Simulation summary

| Crystal | Space group | System | Theory | Remark | Result |
|---|---|---|---|---|---|
| vacancy-compensated La-doped Pca2₁ HfO2, La on 12.5% of cation sites and vacancies on 3.12% of O sites | - | (001) film biaxially strained by +2%, one Hf28La4O62 SQS, P reversal in 32 f.u., lowest path found, path unconstrained | HSE06 on r²SCAN+rVV10 geometries | not checked against measurements; the polar phase is strongly distorted | switching barrier E_b 90.5 meV per formula unit |
| hexagonal lanthanum sesquioxide | - | Cu at the La position (Cu(La)), total spin moment of 0 μB in the 0 charge state and 1 μB in the -1 charge state | HSE06 + one-dimensional multiphonon theory | it has rearranged away from the named sites; the host also self-traps holes; other routes probably dominate; such values missed their lab check badly, and real capture can be far faster | direct non-radiative multiphonon capture cross-section for holes at room temperature, defect initially in charge state -1 4.8e-15 cm²; direct non-radiative multiphonon capture cross-section for holes at 150 K, defect initially in charge state -1 8.4e-15 cm²; direct non-radiative multiphonon capture cross-section for holes at 450 K, defect initially in charge state -1 3.4e-15 cm²; nonradiative hole capture coefficient at room temperature, direct multiphonon emission, for a centre initially in charge state -1 3.7e-08 cm³/s; apparent activation energy E_σ for hole capture at charge -1, from the cross-section near 300 K -0.02 eV |
| amorphous-phase As2Se3 | - | reaction As-As + HF → As-F + H-As of one molecule with one As-As bond, at a representative 2.51 Å bond whose attacked As binds 2 Se and 1 As and whose leaving As binds 2 Se and 1 As at 94° and 101° to the bond | rev-vdW-DF2 on r²SCAN+rVV10 geometries | barely checked against measurements; a learned potential made the glass; probably about 0.2 eV too low, to judge by coupled cluster on molecules; the highest of 3 saddles; a higher saddle may lie on the way | energy of the transition state with respect to the separated reactants (free molecule and glass) 1.37 eV; energy barrier relative to the most stable pre-reaction complex at the bond 1.59 eV |
| Hf0.5Zr0.5O2/SiO2/Si(001) | - | Si atom (bonded to 4 O at 1.60 to 1.68 Å; 4.1 Å from the defect's centre; 0.9 Å into the amorphous SiO2 from the SiO2/Hf0.5Zr0.5O2 interface nearest the channel's lower face) at interstitial H (charge +1; 1.2 Å into the amorphous SiO2 from the SiO2/Hf0.5Zr0.5O2 interface nearest the channel's lower face) in a stack | PBEsol ΔSCF on HSE06 geometries | atoms' shifts narrowly missed their lab check; one small model of the interface; a final state kept from drawing electrons into an empty level; the frozen core made Si's shifts 12% too large in test molecules; includes this model's interface dipole | Si 2p CLS vs. the average BE inside defect-free Si 3.78 eV; Si 2p binding energy shift due to initial-state effects, relative to the line averaged over the silicon interior before the defect is introduced 1.89 eV; ΔBE(Si 2p), final-state term, w.r.t. mean line inside defect-free Si 1.89 eV |
| oxygen diffusion along the CSL heterointerface of Rh(111) and N-terminated TaN(0001) in the WC structure | - | 16:13 heterointerface supercell, azimuthal angle 13.9°, misfit strain of 1.5% and 1.5% accommodated in TaN | RPBE | the same calculation in r2SCAN missed its lab check; an idealized interface | segregation energy from the Rh lattice interior, most stable bulk site as reference (negative = stable segregation) -1.51 eV |
| amorphous In-Zn oxide (In:Zn = 1:1) | - | O atom (bonded to 3 In and 1 Zn; 2.86 Å from the defect) at interstitial H (charge +1; as a hydroxyl; nearest metals Zn at 2.5 Å, In at 2.6 Å, In at 2.6 Å, In at 2.7 Å and In at 3.1 Å) | HSE06 on r²SCAN geometries | such values missed their lab check; a learned potential made the glass; includes a lasting rearrangement of the glass | ¹⁷O QCC (C_Q) -3.14 MHz |
| 1L-WS2 | - | one impact of a neutral 25 eV Ar atom, at normal incidence, lateral offsets 1.08 Å from S at the top and 1.12 Å from W 1.6 Å down from the top, surface at 0 K, at F_max on the projectile | r²SCAN+rVV10 on r²SCAN geometries | not checked against measurements; one trajectory, not a mean | potential energy relative to the slab at rest and the projectile at infinity 10.64 eV |
| thermal ALD of ZrSi2 on Si-terminated ZrSi2(021) (axes c < a < b) from ZrBr4, then SiHCl3, then H2 | - | doses: 10 Pa for 2 s then 100 Pa for 10 s then 100 Pa for 10 s, with 5 s purges | a mean-field microkinetic model on optB88-vdW//rev-vdW-DF2 (worse than guessing on published processes) | this model missed its lab check; some by-products' volatility is assumed; saturation is unsure, as dense layers rebuild the surface; etching; that may be false, as this functional puts deposition too far uphill | net Si growth per cycle at 300 °C -0.46 atoms/nm²; net Zr growth per cycle at 300 °C -0.23 atoms/nm²; net Si growth per cycle at 400 °C -2.6 atoms/nm²; net Zr growth per cycle at 400 °C -1.3 atoms/nm² |
| otherwise H-covered Si(001)-2×1 | - | reaction F* + H* → HF(g) (recombinative desorption) at facing atoms of two dimer rows (Si-F and Si-H), 2.36 nm² cell | r²SCAN+rVV10 | - | zero-point vibrational energy correction to the activation barrier -0.06 eV; zero-point correction to ΔE_rxn to the separated products -0.03 eV |
| anatase titanium(IV) oxide | - | Co at the Ti position (Co(Ti)), μ_tot(q = +2) = 3 μB, μ_tot(q = +1) = 2 μB, q = +1 in a metastable atomic configuration | HSE06 | the same atoms are lower as another defect; the spin is unsure; such energies were too low in their lab check | vertical luminescence energy for conduction-band electron capture, initial defect charge +2 2.00 eV; vertical defect-to-conduction-band transition energy, initial charge +1 3.54 eV |
| hexagonal Ti2AlC | P63/mmc | interstitial Au atom (Au(i)) | RPBE on r²SCAN geometries | not checked against measurements | solution energy of Au relative to bulk Au 0.24 eV |
| β-Si3N4(10-10) with 4.5 × 10¹⁴ NH2/cm² and 4.5 × 10¹⁴ NH/cm² | - | etch step (*N)SiF3 + HF(g) + NH3(g) → *NH + NH3(g) + SiF4(g) (HF breaking the last Si-N back bond, with NH3 as the proton's relay; once the site has reacted with 2 HF; the site also has a dative bond to *NH2), in-plane cell area of 1.32 nm² | HSE06-D3(BJ)//r²SCAN+rVV10 with a ωB97M-V cluster correction | r2SCAN+rVV10 missed its lab check on barriers | activation barrier from an intermediate 1.05 eV; E_TS (relative to separated reactants) -0.37 eV; ΔE‡_rev (from an intermediate) 1.54 eV; overall energy barrier (largest increase from any state to a subsequent one, including desorption) 1.59 eV |
| Rh(acac)3 adsorbed on Rh(211) precovered with 5.6 CO per nm² | - | 1.78 nm² cell, acac: acetylacetonate | rev-vdW-DF2 | this method missed its lab check on clean surfaces | adsorption energy (negative values indicate binding) -2.45 eV; E_ads − E_ads(clean surface), positive if weaker 0.37 eV |
| gaseous Ru(C2H4)(CO)4 | - | name: tetracarbonyl(ethylene)ruthenium | binary-encounter-Bethe (BEB) theory on G0W0 levels//ωB97X-D3(BJ) | not checked against measurements | k_ion (Maxwellian electrons, k_BT = 2 eV) 7.8e-16 m³/s; k_ion (Maxwellian electrons, k_BT = 3 eV) 5.2e-15 m³/s; k_ion (Maxwellian electrons, k_BT = 5 eV) 3e-14 m³/s; k_ion (Maxwellian electrons, k_BT = 10 eV) 1.5e-13 m³/s |
| Co_6/AlN(10-10) (clean surface) | - | lowest in energy among the flat-lying isomers | r²SCAN+rVV10 | the flat form isn't level | shortest Co-Co distance in the cluster 2.21 angstrom; nearest-neighbor distance to a surface N atom 1.87 angstrom; sum of the Bader charges of the cluster atoms -0.10 e; net spin magnetisation of the cluster by Hirshfeld partitioning 12.4 μB; adhesion energy of the cluster to the support, without cluster relaxation energy (positive = attractive) 9.55 eV |
| gas-phase oxygen transfer MoCp(CO)(NO) + N2O → MoOCp(CO)(NO) + N2 | - | - | transition-state theory with Eckart tunneling on ωB97M-V//ωB97X-D3(BJ) (ωB97X-V for some structures) | this method missed its lab check on rates; overstated, as the saddle lies below the reactants; a far lower saddle may exist | log10 k at 100 °C (high-pressure limit, k in cm³ molecule⁻¹ s⁻¹) -14.3; log10 k at 200 °C (high-pressure limit, k in cm³ molecule⁻¹ s⁻¹) -14.3; log10 k at 300 °C (high-pressure limit, k in cm³ molecule⁻¹ s⁻¹) -14.2; log10 k at 400 °C (high-pressure limit, k in cm³ molecule⁻¹ s⁻¹) -14.1 |
| borophosphosilicate glass with three B and two P to 14 Si (modelled as Si28B6P4O75) | - | reaction Si-O + HCl → Si-Cl + H-O of one molecule with one Si-O bond, at one 1.6 Å bond picked as typical, with the attacked Si bonded to 4 O, and the leaving O to 2 Si at an angle of 138° to the bond, at the transition state | r²SCAN+rVV10 | the glass is a bond-switching model; the attacked bond doesn't fully break | net charge on the attacked Si by Bader partitioning 3.24 e; Bader charge q(O) of the leaving atom -1.57 e; Bader charge on the Cl atom of the molecule -0.69 e; net atomic charge of the transferred H from Bader analysis 0.66 e |
| Pd at the (20-21)[1-210] symmetric tilt grain boundary of hcp Ru | - | one segregated atom for every 0.72 nm² of boundary | PBEsol | the same calculation in r2SCAN missed its lab check | segregation energy at the most stable site, relative to a substitutional site in bulk Ru (negative = favorable segregation) -0.54 eV |
| the aqueous cleavage of the In-N bond of InF2(H2O)-NHIn(OH)2(H2O) (a cluster model of InN) by H3PO4 | - | 3 further explicit waters, etchant at 1 mol/L, a path on which the metal first binds the new group | r²SCAN-D4/SMD//B3LYP-D4 | this method missed its lab check; the change with temperature is unreliable; the metal has fewer neighbors than in many solids, so may react far more easily than its film; the metal may hold too few waters; ωB97M-V's barriers on metals are below measured ones; forms with a further bridge, which can be much lower, were left out | log10 of the Eyring rate constant per bond (s⁻¹) at 80 °C and 1 M etchant 0.5; log10 of the Eyring rate constant per bond (s⁻¹) at 160 °C and 1 M etchant 2.5 |
| hexagonal germanium(IV) oxide | - | H–vacancy defect pair (H(i)–V(O)), charge -1, C2 symmetry, local vibrational mode: the highest of 4, mainly a stretch of O-H | RPBE at r²SCAN's lattice | the structure may be metastable in r2SCAN | ω_harm 3596 cm-1 |
| transition state of the gas-phase oxidative addition WCp2 + GeH4 → WH(GeH3)Cp2 | - | singlet PES | ωB97X-D3(BJ) | spin-contaminated | modulus of the imaginary frequency ω‡ 202 cm-1; overall charge on the first reactant's atoms by Hirshfeld (stockholder) partitioning 0.01 e; absolute net spin density on the first-reactant fragment 0.09 |
| amorphous ternary oxide containing indium and gallium in a mole ratio of 1 to 2 | - | Ga atom (neighbours O at 1.87, 1.94, 1.99, 2.02 and 2.07 Å; nearest metal Ga at 2.86 Å; 1.95 Å from the defect) at an O vacancy with one H 2.5 Å away (charge 0; as H on metal; the missing O was bonded to 1 In and 3 Ga; the metals nearest to the vacant site are Ga at 1.8 Å, Ga at 2.0 Å, Ga at 2.3 Å, In at 2.6 Å and Ga at 3.2 Å) | LAK on r²SCAN geometries | not checked against measurements; a learned potential made the glass; the isotropic part lacks core polarization; this form is never the stable one in HSE06 | ⁶⁹Ga Fermi-contact hyperfine constant 190 MHz; smallest-magnitude principal component of the ⁶⁹Ga HFC tensor 174 MHz; ⁶⁹Ga HFC tensor principal value of intermediate magnitude 175 MHz; ⁶⁹Ga hyperfine principal value (largest in magnitude) 221 MHz |
| Ta migration along the Ti-terminated Rh(111)/TiN(111) coincidence interface | - | 16:13 heterointerface supercell, azimuthal angle 13.9°, misfit strain of -0.4% and -0.4% accommodated in TiN | PBEsol | the same calculation in r2SCAN missed its lab check; an idealized interface; metastable, as the host can rebuild around the defect | E_m of the Ta–vacancy complex on Rh sites, ∥ [-101] 2.01 eV; E_m of the Ta–vacancy complex on Rh sites, ∥ [1-21] 2.01 eV |
| the gas-phase dissociative electron attachment e⁻ + Pd(NH2)(acac) → Pd(NH2)⁻ + acac | - | acac: acetylacetonato | PBE0-D3(BJ)//ωB97X-D3(BJ) | not checked against measurements | 0 K thermochemical threshold energy 1.80 eV |